Task: estimate the r2SCAN+rVV10 result for a (111̄) slab of Cs₃(P₂O₂F₁₀)(PF₆) (P1̄).
Answer: specific surface energy 0.2 J/m2

Q: What does r2SCAN meta-GGA give for a (001) slab of AgSe (Pbca)?
A: The specific surface energy is 0.2 J/m2.